Computed values

| crystal | symmetry | case | method | density of states within about 0.2 eV of the Fermi energy [states/eV per atom] |
|---|---|---|---|---|
| Nb-W-V compound NbW$_{4}$V$_{5}$ | #123 | with the lattice vectors of NbW$_{4}$Mo$_{5}$ | WC | 1.129 |